Calculated properties

reaction AlH(N(CH3)3)* → AlH* + N(CH3)3* on Al-terminated γ-TiAl(110) by r²SCAN+rVV10//rev-vdW-DF2 (remark: this method puts whole depositions too far uphill; the slab's lower magnetic state isn't used) -> reaction energy with each species adsorbed separately -0.20 eV
the gas-phase dissociative ionization e⁻ + InMeBr2 → InBr2⁺ + CH3 + 2 e⁻ by B2GP-PLYP-D3(BJ)//ωB97X-D3(BJ) (remark: not checked against measurements) -> 0 K thermochemical threshold energy 10.33 eV